WNbPt2 [Cmmm] by r2SCAN => crystal density 17.61 g cm⁻³, mean nearest-neighbor separation 2.760 angstrom, a-axis length 5.532 angstrom, b-axis length 8.239 angstrom, unit-cell parameter c 2.760 angstrom, average distance from the Nb site to its 12 nearest neighbors 2.813 angstrom